Calculated properties

[DFT (PBE)] Ga2RuLi in Fm-3m, (110) slab, 8.6 Å film: surface energy = 0.93 J/m2
[SevenNet-0 (machine-learned potential)] hcp yttrium in P63/mmc, (0001) slab, 16.7 Å film: surface energy = 0.55 J/m2
[PET-OMat-S (machine-learned potential)] Ti2GeSi3 in C2, (100) surface, 4.2 Å film: surface energy = 1.41 J/m2
[DFT (PBEsol)] layered hexagonal aluminum nitride, (10-10) slab, 14.3 Å film: surface energy = 1.99 J/m2
[LDA (VWN)] potassium hydride in Fm-3m, (110) slab, 7.9 Å film (remark: doubtful: it includes the strain energy of another functional's geometry): surface energy = 0.38 J/m2
[PBE+D3] Cd2HgSSe2 in Imm2, (100) surface, 6.4 Å film (remark: doubtful: it includes the strain energy of another functional's geometry): surface energy = 0.47 J/m2
[DFT-LDA] SnSi2CGe2 in Cm, (010) slab, 3.7 Å film (remark: doubtful: it includes the strain energy of another functional's geometry): surface energy = 0.86 J/m2
[DFT-LDA] Li2Sn5 in P4/mbm, (100) surface, 15.3 Å film (remark: doubtful: it includes the strain energy of another functional's geometry): surface energy = 0.61 J/m2
[PET-OMAD-S (machine-learned potential)] FeB-type titanium monosilicide, (100) slab, 9.7 Å film: surface energy = 2.50 J/m2
[DFT (PBE)] B11 CuTi, (110) slab, 4.4 Å film: surface energy = 1.76 J/m2
[DFT (PBEsol)] SnIn5 in C2/m, (010) slab, 6.8 Å film: surface energy = 0.47 J/m2
[SevenNet-0 (machine-learned potential)] Sn2Ni3Sb2 in C2/m, (001) slab, 5.2 Å film: surface energy = 0.48 J/m2
[DFT (PBE)] RuIr in P-6m2, (11-20) surface, 6.8 Å film: surface energy = 3.23 J/m2
[DFT (PBE)] fluorite-type platinum dialuminide in Fm-3m, (111) slab, 17.0 Å film (remark: doubtful: it includes the strain energy of another functional's geometry): surface energy = 1.22 J/m2
[SevenNet-0 (machine-learned potential)] wurtzite zinc(II) oxide, (10-10) slab, 8.4 Å film: surface energy = 0.82 J/m2
[DFT (PBEsol)] ScLiTe4 in P21/c, (001) slab, 7.0 Å film: surface energy = 0.19 J/m2